DFT results

| formula | theory | remark | result |
|---|---|---|---|
| ScRu contact to AlGaN2 (0001) | r²SCAN with HSE06 band edges | this method failed its lab check | electron barrier 2.26 eV; hole barrier 1.92 eV |
| BaB2Se6 (001) on cubic GaN (110) | r²SCAN+rVV10 with HSE06 band edges | - | valence offset (film less substrate) 0.24 eV; conduction offset (film less substrate) -0.17 eV |
| film of ZnF2 (100) on C-type Pr2O3 (110) | r²SCAN+rVV10 | - | work of separation 1.42 J/m²; shortest distance across 1.89 Å; interface dipole 2.85 eV |
| TiIr3 contact to CdSe (000-1) | r²SCAN | - | interface energy 0.57 J/m² |
| Mo5Si3 (100) on an IrF3 (10-11) substrate | r²SCAN+rVV10 with HSE06 band edges | this method failed a lab check: a barrier's change between two metals on one substrate | electron barrier 1.94 eV; hole barrier 1.29 eV |
| Fm-3m PbSe(100) on F-43m ZnTe(100), fit 2 | r²SCAN+rVV10 | - | work of separation 0.61 J/m²; shortest distance across 2.49 Å; interface dipole -0.69 eV |
| Pm-3m SmRh(111) on I4/mcm TlInTe2(100) | r²SCAN+rVV10 with HSE06 band edges | this method failed a lab check: a barrier's change between two metals on one substrate; 4f levels left out | electron barrier 0.40 eV; hole barrier 0.51 eV |
| hexagonal GaN (11-20) on CdCN2 (01-12) | r²SCAN+rVV10 with HSE06 band edges | - | valence offset (film less substrate) -0.25 eV; conduction offset (film less substrate) -0.65 eV |
| film of Al (001) on MoSi2 (001) | r²SCAN+rVV10 | - | work of separation 2.46 J/m²; work of adhesion (at most twice the metal's surface energy) 2.39 J/m²; contact angle 0 degrees; spacing 1.98 Å |
| ErSi on Si(111), with segregated Se | r²SCAN | - | interface energy 0.46 J/m² |
| Ga0.1875In0.8125P/Al0.4375In0.5625As heterojunction grown on GaAs0.625Sb0.375(001) | HSE06+SOC | - | electron barrier from the first layer into the second 0.088 eV; hole barrier from the first layer into the second -0.262 eV; calculated first layer's gap 1.490 eV; calculated second layer's gap 1.317 eV |
| a-SiO2/largely crystalline HfO2 with a layer of (B,Ca)O_x, B:Ca = 50:50, at 10.9×10¹⁴ cations/cm² | r²SCAN | a learned potential made the glass; this method failed its lab check | threshold shift -0.853 V; added thickness 3.084 Å; energy per cation from its crystalline oxide -0.407 eV |